Computed values

Within PBE+rVV10L, the neutral Ge vacancy (V_Ge) (next to 6 Pd and 3 Ti) in TiPdGe in P31m (27-atom cell) is found to have a D(E) averaged from about 0.4 eV below to about 0.4 eV above EF of 0.675 states/eV per atom.
Within DFT-PBEsol, NiAs-type CrTe(11-20) surface (8.1 Å film) is found to have a D(E) averaged from about 0.4 eV below to about 0.4 eV above EF of 0.637 states/eV per atom, a DOS spin polarization near EF of 41.62 % and a largest single-site spin moment (m_max) of 3.510 Bohr magnetons.